Computed values

Compound, Space group, System, Functional, Remark, Result
Cu0.1Ag0.9InTe2, I-42d, random alloy, HSE06 hybrid DFT, -, calculated E_gap 0.99 eV
monoclinic HfO₂, -, Si_Hf, PBE0, some electrons of Si_Hf(-2) may be the host's own, E(−/2−) - E_VBM 5.39 eV
CeNbO4, C2/c, "(11-1) surface, ending in O over Ce, from the bulk band edges", HSE06 hybrid DFT, -, electron affinity (EA) 1.07 eV
CsCdBr₃, "P6₃/mmc, no. 194", "Se_Br, growth conditions most conducive to defect formation", r2SCAN+rVV10 with HSE06 band edges, -, formation energy in the +3 charge state with the Fermi level at the valence band maximum -0.66 eV; formation energy in the +2 charge state with the Fermi level at the valence band maximum -0.05 eV; formation energy in the +1 charge state with the Fermi level at the valence band maximum 0.09 eV; formation energy in the 0 charge state with the Fermi level at the valence band maximum 1.40 eV; formation energy in the -1 charge state with the Fermi level at the valence band maximum 3.10 eV
Co₃Ga, "Pmmn, no. 59", "(001) slab, outermost layer CoGa, subsurface 2 Co", r2SCAN meta-GGA, -, sphere-integrated magnetic moment of the topmost cobalt atoms 2.06 μB
NaCl-type BaTe, -, Teᵢ, r2SCAN+rVV10 with HSE06 band edges, -, E(2+/+) - E_VBM 0.27 eV; E_CBM - E(2+/+) 2.03 eV; E(+/0) - E_VBM 0.29 eV; E_CBM - E(+/0) 2.01 eV
anatase (TiO₂), -, "Tiᵢ, growth conditions most conducive to defect formation", r2SCAN with HSE06 band edges, further charges may be stable, formation energy in the +4 charge state with the Fermi level at the valence band maximum -12.76 eV; formation energy in the +3 charge state with the Fermi level at the valence band maximum -9.48 eV
C₁₄H₂₈CoN₂O₁₂, "P1̄, no. 2", "(100) slab, outermost layer H, subsurface C, from the bulk band edges", HSE06 hybrid DFT, -, electron affinity (EA) 2.82 eV
β-Ga2O3, C2/m, vacancy of Ga next to interstitial H, HSE06 hybrid DFT, v_Ga–H_i(+2) can rearrange into a lower defect; the host may rearrange around v_Ga–H_i(+2); the host may rearrange around v_Ga–H_i(+1); v_Ga–H_i can rearrange into a lower defect, E(2+/+) - E_VBM 0.95 eV; E_CBM - E(2+/+) 3.23 eV
CuNbS₃, "Pnma, no. 62", -, r2SCAN with HSE06 band edges, -, p-type pinning level above the valence band edge -0.02 eV; n-type pinning energy below the conduction band minimum -0.62 eV
beta-LiAl, Fd-3m, "(100) surface, ending in LiAl over LiAl", r2SCAN meta-GGA, -, γ_surf 1.01 J/m^2
ordered AgGa₀.₅Al₀.₅Se₂, "I4̄, no. 82", "Si_Al, growth conditions most conducive to defect formation", r2SCAN+rVV10 with HSE06 band edges, -, midgap formation energy 0.51 eV
Cu2TiTe3, C2/m, "Cu and Ti on each other's sites, charge: 0", r2SCAN meta-GGA, -, defect formation energy E_form of a closely spaced antisite pair 1.48 eV
CaIr₂O₆, "Pnma, no. 62", "(010) slab, outermost layer CaO₂, subsurface O and, on the other side, outermost layer O, subsurface O and 2 Ir", r2SCAN meta-GGA, -, "mean surface energy γ 1.21 J/m^2; average of the principal surface stresses (mean of both faces, tension positive) -0.2 N/m"
zinc-blende GaAs, -, nearest-neighbor Be_Ga–In_Ga pair, HSE06 hybrid DFT, -, "E_b for p-type limit, E_F = E_v (energy cost of separating the pair) 0.03 eV; E_b for E_F = E_v + E_g/2 (energy cost of separating the pair) 0.03 eV; E_b for n-type limit, E_F = E_c (energy cost of separating the pair) 0.03 eV; E_b for neutral pair from neutral constituents (energy cost of separating the pair) 0.03 eV"
HgIn₄As₄Se, "R3m, no. 160", Hᵢ, r2SCAN+rVV10 with HSE06 band edges, -, E(+/0) - E_VBM 0.30 eV; E_CBM - E(+/0) 0.00 eV